We ran r2SCAN meta-GGA on Sr2AlSi in P21/m and found that its N(E_F) is 0.55 per eV per atom.
We ran r2SCAN meta-GGA on Li2NiAl8 in No. 123 and found that its formation energy from the elements is -0.21 eV per atom.
When Zr3NiAl2N in No. 227 is calculated with r2SCAN meta-GGA, the reflectivity for light of wavelength 450 nm is 39 %, the reflectivity for light of wavelength 550 nm is 54 %, the reflectivity for light of wavelength 633 nm is 50 % and the reflectivity for light of wavelength 650 nm is 49 %.
When MgCr2O2(PO4)2 in No. 1 is calculated with HSE06 hybrid DFT, the calculated VBM–CBM gap is 1.36 eV.